First-principles data

Compound; Symmetry; System; Method; Remark; Result
(001) silicon with a Si2N2O overlayer; -; Si dangling bond (backed by three Si, a centre of the Pb family) near the interface, 0.8 Å into the Si from interface 1, total charge 0, reaction: Si• + HF → Si-F + H; hybrid DFT (HSE06); "one path at one site in one model; the released atom ends up bonded, not free; an end point may not be fully relaxed; the path dips below its start; not checked against measurements"; IS energy referenced to the separated reactants, neutral dangling bond and gas-phase HF 0.42 eV
unsupported (100) nanosheet comprising 8 cationic layers of orthorhombic Pca21-Hf0.5Zr0.5O2; -; c is the polar axis, cation planes alternate between Hf and Zr, equilibrium in-plane lattice, areas of the original cut, nothing adsorbed, face names follow the as-cut polarization; r2SCAN+rVV10; not checked against measurements; E(parent bulk) − E(monoclinic P21/c bulk) 38.7 meV per cation
first intermediate in the aqueous cleavage of the Ge-F bond of Ge(OH)3-F by water; -; "3 further explicit waters, in pure water, associative path; at this point: adduct"; ωB97M-V/SMD//B3LYP-D4; -; "Wiberg index of the scissile Ge–F bond to the leaving group 0.50; partial charge on the central Ge from IAO population analysis 1.78 e; leaving-fluorine IAO charge -0.64 e"
a-SiCN:H with 21 at.% H (modeled as Si46N32C26H28); -; reaction Si-N + NH3 → Si-NH2 + H-N of one molecule with one Si-N bond, one typical site, d(Si–N) = 1.73 Å, ∠Si–N–Si = 123° and 126° to this bond, attacked Si coordination 1 H + 2 N + 1 C, leaving N coordination 3 Si; PBE0-D3(BJ) on r2SCAN+rVV10 geometries; "the same calculation in r2SCAN+rVV10 missed its lab check on reaction energies; the glass is a bond-switching model; other bonds change too; this glass's gap and easiest reactions may be those of defects; the attacked bond doesn't fully break"; energy change on reaction, starting from the free gas and the gas-free glass (negative when favoured) 1.43 eV
gas-phase reaction MoCl4 + N2H4 → Mo(NH2NH)Cl3 + HCl; -; -; ωB97X-D3(BJ); -; "reaction entropy ΔSr (298 K, 1 bar) -6.4 J/(mol K); vibrational zero-point term in ΔrH -11.1 kJ/mol"
tetragonal diplatinum silicide; -; -; DFT (r2SCAN); not checked against measurements; "EPC constant λ 0.268; λtr along the a axis 0.168; transport electron-phonon coupling strength λtr for current along c 0.376; ωln (log-averaged phonon frequency) 11.8 meV"
gaseous Ir(O2CH)2; -; name: bis(formato)iridium; ωB97M-V without VV10//ωB97X-D3(BJ); -; magnitude of the dipole moment 0.00 D
gas-phase dissociation CH2NHMe → MeN=CH2 + H; -; parent molecule: methylaminomethyl radical; r2SCAN-D4//ωB97X-D3(BJ); not checked against measurements; bond dissociation energy (BDE) at 0 K 1.65 eV
surface-bound Al(CH3CH(CH2)CH3)2Br on Al3Ta(110) with aluminum termination; -; -; rev-vdW-DF2; "this method missed its lab check; some starts fell apart, so it may be short-lived"; "E_ads (negative if bound) -1.74 eV; formation energy w.r.t. Al(s) + HBr(g) + CH4(g) + H2(g) 2.26 eV"
aqueous cleavage of the Hf-N bond of Hf(NH2)3-NHHf(NH2)3 (a cluster model of a nitrogen-rich nitride of Hf) by HCl; -; pathway with the new ligand coordinating to the metal first, 3 additional explicit waters, preformed etchant complex at 1 mol/L; PBE0-D3(BJ)/SMD//B3LYP-D4; "this method missed its lab check; no saddle was found, so a constrained structure stands in for it; includes the metal's uptake of water; the metal may hold too few waters; forms with a further bridge, which can be much lower, were left out"; G_rel(TS2) at 25 °C (Hf–N bond rupture, isolated reactants = 0) -378.1 kJ/mol
Mo(110)-(2×1)-O (θ = 1/2, 3-fold hollow sites); -; "C atom (in C4H9S; bonded to 3 H and C) of reacted BuSH (split into C4H9S (on Mo) and H (on Mo)), adsorbed at an areal density of 0.89/nm²"; RPBE ΔSCF on r2SCAN+rVV10 geometries; "its lab check passed, but had no case like this; other products may be lower; the hole is probably overscreened in this small cell"; C 1s binding energy (referenced to the Fermi level, calibrated to one measured line) 284.82 eV
Hf (hcp) bicrystal with a (20-21) symmetric tilt boundary, rotation axis [1-210]; -; -; RPBE; not checked against measurements; work of separation 2.91 J m⁻²
acetic acid (CH3COOH) on pristine In0.5Ga0.5As(110); -; non-dissociative adsorption, θ = 0.69 nm⁻²; RPBE-D3//r2SCAN+rVV10; "the same calculation in r2SCAN+rVV10 missed its lab check; the alloy is an ordered stand-in"; adsorption energy E_ads (negative = exothermic) -0.69 eV
gas-phase dissociation TiMeCl⁻ → TiMe⁻ + Cl; -; -; ωB97M-V//ωB97X-D3(BJ); "not checked against measurements; a ground state's spin is unsure"; 0 K dissociation energy 5.20 eV
organosilicate glass (SiCOH) with 25% of its bridges as Si-CH2-Si (Si32C16O48H32 model); -; one Kr atom, at the bottleneck window of one cell, a ring made up of 12 Si, 3 C and 9 O, centered 1.58 Å from the nearest atom of the guest-free glass, shortest contact r(Kr···H) = 2.45 Å; transition-state theory on r2SCAN+rVV10; "not checked against measurements; the glass is a bond-switching model; uncertain by an order of magnitude or more; a real film may be far more permeable"; "log10 permeability coefficient (mol m⁻¹ s⁻¹ Pa⁻¹) for that cell at 200 °C, dilute gas -19.5; log10 permeability coefficient (mol m⁻¹ s⁻¹ Pa⁻¹) for that cell at 400 °C, dilute gas -17.8"
the reaction BN(C(CH3)(NCH3))(CH3)* → Me-amd* + B* on Cu(111); -; Me-amd: N,N'-dimethylacetamidinate; rev-vdW-DF2; -; "B-N bond length in the transition state (breaking bond) 2.53 angstrom; rigid-slab imaginary frequency at the first-order saddle point, given as a positive number 86 1/cm; transition-state net Bader charge of the adsorbate -0.42 e; ZPE correction to Ea,fwd -0.05 eV"
hydroxylated β-Ga2O3(010) surface with 5.8 terminal and 5.8 bridging OH groups per nm²; -; "surface O atom (bonded to H and Ga, and to Ga of the adsorbate; 0.3 Å below the adsorbate-free surface's top heavy atom) beside the adsorbed product of the step O-H* + GaMe3 → O-GaMe2* + CH4, adsorbed at an areal density of 0.73/nm²"; r2SCAN ΔSCF on r2SCAN+rVV10 geometries; "its lab check passed, but had no case like this; the product may have lower forms"; "O 1s core-level binding energy (CLBE, from the surface's pre-adsorption vacuum level, aligned to one measured peak) 537.44 eV; XPS chemical shift of O 1s from the substrate component 1.70 eV; O 1s BE shift from the substrate line (initial-state part only) 0.78 eV; final-state (screening) contribution to the O 1s binding energy shift from the substrate line 0.92 eV"
*SiHOCH(CH3)2 → *SiOCH(CH3)2 + *H on C54-TiSi2(111) (Si-terminated); -; -; rev-vdW-DF2; -; "Si-H bond length in the transition state (breaking bond) 2.35 angstrom; rigid-slab imaginary frequency at the first-order saddle point, given as a positive number 453 1/cm; transition-state net Bader charge of the adsorbate -0.47 e; ZPE correction to Ea,fwd -0.09 eV"
monoclinic As2Se3; P21/c; interstitial B; DD-RSH-CAM; -; "shortest B–Se bond length, q = +3 1.93 angstrom; shortest B–Se bond length, q = +1 2.04 angstrom; shortest B–Se bond length, q = 0 2.04 angstrom; shortest B–Se bond length, q = -1 2.03 angstrom"
GaAs(110), with one OH on each top Ga and one H on each top As; -; etch step *Ga + *OH + HI(g) → *Ga-I + H2O(g) (HI turning OH into H2O), 1.35 nm² cell; transition-state theory on RPBE//r2SCAN+rVV10; "not checked against measurements; a higher saddle may lie on the way; the saddle covers only a later part of the step; the surface is metastable, as it has a lower form"; "log10 of the rate constant for crossing the barrier from the initial state, in s⁻¹, at 25 °C 8.2; log10 of the rate constant for crossing the barrier from the initial state, in s⁻¹, at 250 °C 9.9; log10 of the rate constant for crossing the barrier from the initial state, in s⁻¹, at 600 °C 10.8"
zinc-blende boron monoarsenide; -; Ti_B defect, q = 0, S = 1/2, Ti displaced from the lattice site, akin to an interstitial–vacancy complex; PBEsol (partly with r2SCAN force constants) + T-matrix and Boltzmann transport; "the same calculation in r2SCAN missed its lab check; leaves out scattering by the defect's spin or reorientation; rough, as it's largely extrapolated to long waves; rough, as its electronic state depends on the k-points; sensitive to a small gap between the defect's levels"; κL at 300 K with 1 × 10²¹ defects/cm³ 27.1 W/mK
methyl-terminated OSG (SiCOH) with Me/Si ≈ 0.67 (Si27C18O45H54 cell); -; reaction Si-CH3 + NH3 → Si-NH2 + CH4 of one molecule with one Si-CH3 bond, transition state of attack on Si (linked to 3 O, 1 C) with C leaving (linked to 3 H, 1 Si, at 108°/111°/113° to the bond), for one representative linkage of 1.83 Å; r2SCAN+rVV10; the glass is a bond-switching model; "imaginary wavenumber ν̃‡ with the spectator glass atoms fixed 1191 1/cm; Si–C distance for the scissile bond (attacked to departing atom) 2.22 angstrom; Si···N separation of the attacked centre and the guest molecule's N 1.86 angstrom; internuclear distance r from the transferred H to the N of the attacking molecule 1.38 angstrom; distance d(C–H) between the leaving and transferred atoms 1.31 angstrom"
InGaZnO4 (amorphous); -; Ga atom (bonded to 4 O at 1.81 to 1.92 Å), quenched, defect-free, sample ID 1; HSE06 on r2SCAN geometries; "such values missed their lab check; a learned potential made the glass"; ⁷¹Ga quadrupolar coupling constant C_Q 15.0 MHz
an adlayer of CH3O on Rh(211); -; 1.07 nm² cell; rev-vdW-DF2; "the surface itself rearranges; may be far too high, as forms that rebuild the surface were set aside"; "work function at a coverage of 14.1 per nm² 3.93 eV; average QTAIM (Bader) charge per adsorbate at 14.1 nm⁻² -0.41 e"
reaction Ta((CH3)3CNH)N* → Ta((CH3)3CN)N* + H* on N-terminated ε-TaN(10-11); -; -; rev-vdW-DF2; "this method missed its lab check; the barrier may be too low, as DFT didn't follow the whole path"; activation barrier relative to the adsorbed reactant 0.94 eV
clean AlAs(110); -; "band of the skeletal bend at C bonded to As and three C (mixed with the rock of CH3 bonded to C; the 3rd highest in wavenumber of 3 such; 2 modes per cell) at the reacting site after the step AsH2C(CH3)3(g) → AsHC(CH3)3* + H* (at two bonded surface atoms (bare Al and bare As)), 1.4 nm² surface cell"; DFT (PBEsol); "not checked against measurements; the product may have lower forms; rough, from few k-points"; in-plane infrared intensity Ix + Iy per cell 4.8 km/mol
Co adatom on free-standing tetravacancy graphene (missing one C and its 3 nearest neighbours); -; -; r2SCAN+rVV10; "not checked against measurements; the atom falls into the opening, which then holds it; a hop in from further out wasn't calculated; leaving the opening costs more"; ΔE‡ for passage through the sheet, relative to the landing site 0.00 eV
non-crystalline HfO2 with 6.7 surface OH groups per square nanometer; -; reaction O-H* + Ru(EtCp)(NC4H4) → O-Ru(EtCp)* + pyrrole (Ru(EtCp)(NC4H4) = (ethylcyclopentadienyl)(pyrrolyl)ruthenium), in-plane cell area 1.19 nm², pressure of the gas 10 Pa; transition-state theory on r2SCAN+rVV10; "this method missed its lab check on sticking probabilities; one patch of a glass that a learned potential made"; "log10 of net reaction events per site per second at 150 °C, disregarding competing reactions -9.7; log10 of net reaction events per site per second at 250 °C, disregarding competing reactions -4.7; log10 of net reaction events per site per second at 350 °C, disregarding competing reactions -1.9; log10 of net reaction events per site per second at 450 °C, disregarding competing reactions -1.7"
an intermediate of the gas-phase ligand exchange MoI4 + AlH3 → MoHI3 + AlH2I; -; triplet, with both the old and the new bonds, off the path; PW6B95-D3(BJ)//ωB97X-D3(BJ); not checked against measurements; ΔH(298 K) relative to separated reactants -110.5 kJ/mol
Ru_i in amorphous Ta4N5; -; inserted into the largest voids, then relaxed, average over sites; DFT (r2SCAN); "this method missed its lab check; a learned potential made the glass; the glass settled further at some sites; single hops understate the barrier to diffusion"; "minimum migration energy for one hop 1.12 eV; saddle-point solution energy of the lowest-barrier hop vs. bulk Ru 2.05 eV"
dissociation of aqueous [Co(H2PO4)(H2O)5]²⁺ into [Co(HPO4)(H2O)5]⁺ and H⁺; -; ligand, in any protonation state: phosphate; DLPNO-CCSD(T)/CBS//B3LYP-D4 plus ωB97M-V/SMD solvation with no outer waters and a literature proton hydration energy; "the same calculation in ωB97M-V/SMD missed its lab check; the method's mean absolute error on like measurements is 4.4 log units"; pKa (25 °C) -2.3
tetragonal (P42/nmc) ZrO2 with Y on 12.5% of the cation sites and compensating vacancies on 3.12% of the O sites, with the dopants filling adjacent cation planes in turn, normal to the polar phase's a axis; -; stress-free, Zr28Y4O62 cell; HSE06 on r2SCAN+rVV10 geometries; not checked against measurements; calculated energy band gap (counting any defect levels) 5.57 eV